Li:ZrO2 in the antipolar Pbca phase, 6.25 cation% Li, with compensating V_O on 4.69% of O sites, stress-free, Zr30Li2O61 SQS supercell, one configuration
functional: r2SCAN
remark: not checked against measurements
minimum pseudocubic lattice parameter: 5.034 Å
bpc (apc ≤ bpc ≤ cpc): 5.137 Å
length of the longest pseudocubic cell edge: 5.251 Å

Al:HfO2 in the non-polar Pbcn phase, with Al on 6.25% of cation sites and compensating V_O on 1.56% of O sites, Hf30Al2O63 SQS supercell, one configuration, matched to the polar phase's (111) plane at +3% biaxial strain, own lowest-energy orientation
functional: r2SCAN+rVV10
remark: not checked against measurements
minimum pseudocubic lattice parameter: 4.985 Å
bpc (apc ≤ bpc ≤ cpc): 5.168 Å
length of the longest pseudocubic cell edge: 5.549 Å

Pca2₁ ZrO2 with 6.25% Sc on cation sites, compensated by vacancies on 1.56% of O sites, Zr30Sc2O63 SQS supercell, one configuration, matched to the polar phase's (001) plane at -3% biaxial strain, own lowest-energy orientation
functional: r2SCAN+rVV10
remark: not checked against measurements
minimum pseudocubic lattice parameter: 4.908 Å
bpc (apc ≤ bpc ≤ cpc): 5.102 Å
length of the longest pseudocubic cell edge: 5.323 Å

monoclinic P21/c ZrO2 co-doped with Al (6.25%) and V (6.25%) on the cation sublattice, stress-free, Zr28Al2V2O64 SQS supercell, one configuration
functional: r2SCAN
remark: not checked against measurements
minimum pseudocubic lattice parameter: 5.122 Å
bpc (apc ≤ bpc ≤ cpc): 5.139 Å
length of the longest pseudocubic cell edge: 5.362 Å